First-principles data

bare Cu(111), HfCl4 adsorbed on a full inhibitor layer of 1-hexyne (bound by BuCCH → C6H9* + ½ H2; 6.1 per nm²), less one molecule per cell,, 1.48 nm² cell
functional: r2SCAN+rVV10
remark: the adsorbed precursor has a lower state, perhaps behind a barrier
nearest-neighbour distance from the molecule's Hf to inhibitor H: 3.15 Å
height of the precursor Hf atom above the topmost heavy atom of the undisturbed layer: 1.7 Å
sum of the Bader net atomic charges over the adsorbed molecule: -0.07 e

bare (110) face of RuAl, O atom (bonded to C; one of 2 alike) of intact adsorbed Cr(CO)6, θ = 1.00 nm⁻²
functional: r2SCAN+rVV10
remark: at best metastable, as a reacted form is lower
oxygen–carbon bond length: 1.15 Å
height relative to the topmost heavy atom of the surface before adsorption: 4.5 Å

gas-phase protolysis Ru(C2H5)Cp(CO)2 + CH3CH(CH3)OH → Ru(CH3CH(CH3)O)Cp(CO)2 + C2H6
functional: ωB97M-V//ωB97X-D3(BJ)
remark: this method missed its lab check on activation energies
298 K activation enthalpy for the singlet channel measured from the separated-reactant asymptote: 209.4 kJ mol⁻¹

monoclinic HfO<sub>2</sub> [P2<sub>1</sub>/c, no. 14], Ir<sub>Hf</sub>, spin state with total moment 0 μB for defect charge -5 and 1 μB for defect charge -6, metastable form of the defect at charge -5
functional: r2SCAN
remark: the same atoms are lower as another defect; an unsure charge correction; one charge would lose its carrier to a band; such values missed their lab check
relaxation energy in charge state -5, from the equilibrium geometry of charge state -6: 1.36 eV
mean number of phonons emitted (Huang–Rhys factor) on relaxing in charge state -5 from the charge -6 geometry: 46
1D effective phonon energy ħΩ, charge -5, -5/-6 CCD: 25 meV
1D effective phonon energy ħΩ, charge -6, -5/-6 CCD: 21 meV

bare (100) face of TiN, reaction Mo(PhEt)2 → C16H19Mo* + H* (by C-H scission, on the surface's metal atoms; Mo(PhEt)2 = bis(ethylbenzene)molybdenum) at a full inhibitor layer of butylphosphonic acid (bound by BuPO3H2 → PC4H10O3* + ½ H2; 5.6 per nm²), less one molecule per cell,, 1.78 nm² slab cell, gas phase at 10 Pa
functional: transition-state theory on optB88-vdW//r2SCAN+rVV10
remark: not checked against measurements; from a constrained structure, not a true saddle; its electronic state is in doubt; the final products' energy is unknown; with estimated vibrations
log₁₀ of the net reaction rate per surface site (s⁻¹) at 150 °C, side reactions ignored: -31.2
log₁₀ of the net reaction rate per surface site (s⁻¹) at 250 °C, side reactions ignored: -25.6
log₁₀ of the net reaction rate per surface site (s⁻¹) at 350 °C, side reactions ignored: -21.8

amorphous indium gallium zinc oxide with an atomic ratio of In:Ga:Zn = 2:1:1, In atom (bonded to 5 O at 2.02 to 2.45 Å), defect-free quenched configuration #7
functional: LAK on r2SCAN geometries
remark: such values missed their lab check, which had only other elements; a learned potential made the glass
C_Q(¹¹⁵In): -232 MHz

cleavage of the In–N bond by HF in water for the In(OH)<sub>2</sub>(H<sub>2</sub>O)-NH<sub>2</sub> cluster model of InN, 3 added explicit waters, c(etchant) = 1 mol/L, via initial addition of the new group to the metal
functional: ωB97M-V/SMD//B3LYP-D4
remark: this method missed its lab check; the metal has fewer neighbors than in many solids, so may react far more easily than its film; the metal may hold too few waters; ωB97M-V's barriers on metals are below measured ones
Gibbs energy of activation at 25 °C taken as the largest increase from the reactants or any preceding minimum: 49.7 kJ mol⁻¹
common logarithm of the transition-state theory (TST) rate per bond per second in 1 molar etchant at 25 °C: 4.1

monoclinic P21/c Hf<sub>0.5</sub>Zr<sub>0.5</sub>O<sub>2</sub> with 3.12% cation-site Mg doping and 1.56% of O sites vacant for charge compensation, epitaxially strained to the (001) plane of the polar phase at -3% biaxial strain, in its own lowest-energy orientation, single Zr<sub>16</sub>Hf<sub>15</sub>MgO<sub>63</sub> SQS
functional: r2SCAN+rVV10
remark: not checked against measurements
smallest pseudocubic lattice constant: 4.887 Å
length of the middle pseudocubic axis: 5.084 Å
longest pseudocubic axis: 5.396 Å

O atom in an interstitial site of the asymmetric 86° (8 -9 1 5)/(4 -3 -1 -15) GB in hcp Ru, site at rank 42 of 143 in descending stability according to a machine-learned interatomic potential, solute atoms per area 0.97 nm⁻²
functional: r2SCAN + Landauer transport
remark: this method missed its lab check on pure metals' clean boundaries
solute-induced increase in specific grain boundary resistance: 0.030 fΩ m²
areal resistance: 0.844 fΩ m²
mean electron reflection probability for incidence from the (8 -9 1 5) grain: 55.2 %
mean electron reflection probability for incidence from the (4 -3 -1 -15) grain: 60.9 %
areal Landauer conductance: 0.6881 ×10¹⁵ S/m²

bare W(110), reaction MoO2Cl2 → MoCl* + O* + O* + Cl* (in which further bonds part too), 1.13 nm² cell
functional: RPBE//r2SCAN+rVV10
remark: not checked against measurements; other bonds change too
E(adsorbed products) − E(separated reactants), with the surface annealed: -3.55 eV

gas-phase dissociation pyrrolidine → C4H8N (SMILES [CH]1CCCN1) + H
functional: PBE0-D3(BJ)//ωB97X-D3(BJ)
remark: not checked against measurements
0 K bond dissociation energy: 3.62 eV

gas-phase dissociative electron attachment e⁻ + Ta(allyl)Cl4 → Ta(allyl)Cl3 + Cl⁻
functional: ωB97M-V//ωB97X-D3(BJ)
remark: not checked against measurements
minimum energy thermochemically required for the reaction at 0 K: -0.29 eV

an interstitial O2 molecule in amorphous In-Ga-Zn oxide (In:Ga:Zn = 1:1:2), charge -2, as a peroxide ion, with O bonded to Zn at 1.98 Å, Zn at 1.99 Å, and O bonded to In at 2.15 Å, In at 2.24 Å
functional: r2SCAN
remark: a learned potential made the glass
O–O bond distance: 1.492 Å
maximum harmonic wavenumber ν̃_max of the defect atoms, host held fixed: 877 1/cm
average partial charge of that oxygen from Bader analysis: -0.70 e

amorphous Al2O3 with 7.2 OH per nm², reaction [C5H7O2]* + Mo(cht)(CO)3 → [C5H7O2]Mo(cht)(CO)2* + CO (Mo(cht)(CO)3 = tricarbonyl(cycloheptatriene)molybdenum) at a full inhibitor layer of acetylacetone (enol) (bound by Hacac + OH* → C5H7O2* + H2O; 3.6 per nm²), 1.11 nm² cell
functional: rev-vdW-DF2//r2SCAN+rVV10
remark: not checked against measurements; an unconfirmed saddle; one patch of a glass that a learned potential made; the slab has a lower form
transition-state level, with the zero of energy at the separated reactants: 1.10 eV
activation barrier relative to the adsorbed state: 1.70 eV

the reaction SiH4* → SiH3* + H* on Si-terminated CoSi2(111) precovered with 16.1 Si per nm², 1.12 nm² cell
functional: rev-vdW-DF2
remark: this method missed its lab check on clean surfaces' barriers
activation energy from the adsorbed reactant: 0.62 eV
E<sub>TS</sub> − E(separately adsorbed products): 1.52 eV
E<sub>TS</sub> relative to the gas-phase reactant: 0.43 eV

HF* + O* → OH* + F* on Ir(111)
functional: r2SCAN+rVV10//rev-vdW-DF2
remark: the same calculation in rev-vdW-DF2 missed its lab check; the top lies below the separated reactants or products
energy barrier measured from the isolated adsorbed reactants: 0.03 eV

one Ta atom on free-standing monolayer InSe with one Se vacancy in the upper face, at the transition state for passing through
functional: r2SCAN+rVV10
z coordinate relative to the sheet's mid-plane: -0.55 Å
electrons lost by Ta according to Bader charge analysis: 0.86 e
m<sub>Hirshfeld</sub>(Ta): 0.64 μB
total spin moment M<sub>tot</sub>: 1 μB
distance of closest approach between Ta and Se atoms: 2.64 Å
distance of closest approach between Ta and In atoms: 2.76 Å

the gas-phase dissociative electron attachment e⁻ + GeOF2 → GeF2⁻ + O
functional: CCSD(T)//ωB97X-D3(BJ)
remark: not checked against measurements
minimum energy thermochemically required for the reaction at 0 K: 2.32 eV

Zr5Ge3 [P63/mcm], r2SCAN structure
functional: LAK
G/A (ballistic) across (0001): 0.347 ×10¹⁵ S/m²
G/A (ballistic) across (10-10): 0.231 ×10¹⁵ S/m²
G/A (ballistic) across (11-20): 0.234 ×10¹⁵ S/m²
G/A (ballistic) across (10-11): 0.321 ×10¹⁵ S/m²

gaseous Ta(OH)4, name: tetrahydroxotantalum
functional: binary-encounter-Bethe (BEB) theory on Hartree-Fock orbitals with an ωB97M-V threshold
remark: not checked against measurements; Hartree-Fock's electronic state may differ from DFT's
⟨σ<sub>ion</sub> v⟩ for Maxwellian electrons at kT_e = 2 eV: 4.4e-16 m³/s
⟨σ<sub>ion</sub> v⟩ for Maxwellian electrons at kT_e = 3 eV: 2.4e-15 m³/s
⟨σ<sub>ion</sub> v⟩ for Maxwellian electrons at kT_e = 5 eV: 1.3e-14 m³/s
⟨σ<sub>ion</sub> v⟩ for Maxwellian electrons at kT_e = 10 eV: 6.9e-14 m³/s

dipolar dissociation (DD) channel e⁻ + CH<sub>2</sub>FCHF → F⁻ + [C<sub>2</sub>H<sub>3</sub>F]⁺ + e⁻ (gas phase), parent molecule: 1,2-difluoroethyl radical
functional: ωB97M-V//ωB97X-D3(BJ)
remark: not checked against measurements
minimum energy thermochemically required for the reaction at 0 K: 8.73 eV

gaseous GeCl2(OiPr)⁺, singlet, cation of: dichloro(isopropoxo)germanium
functional: ωB97X-D3(BJ)
remark: the ion is at best metastable
shortest Ge–Cl bond length (central atom to ligand): 2.042 Å
longest Ge–Cl distance from the central atom to a ligand: 2.052 Å
distance between Ge and O: 1.680 Å
chlorine–germanium–chlorine angle: 118 °
narrowest Cl–Ge–O angle: 116 °
largest ∠Cl–Ge–O: 127 °

substitutional Nb on the Ta site in amorphous Ta<sub>4</sub>N<sub>5</sub>, average over sites
functional: RPBE on r2SCAN geometries
remark: not checked against measurements; a learned potential made the glass; sites were chosen for an easy hop of the host's atom
binding energy with an adjacent tantalum vacancy, positive when binding is favorable: -0.12 eV
ΔE‡ for the hop into a neighboring Ta vacancy: 0.91 eV
E<sub>a</sub>(vacancy hop) − E<sub>a</sub>(Ta self-hop), from barrier difference minus vacancy binding: 0.08 eV

the Σ7 (321)[-111] symmetric tilt grain boundary in bcc Nb
functional: r2SCAN
remark: not checked against measurements; the work of separation may be too high
work of separation (W<sub>sep</sub>): 3.88 J m-2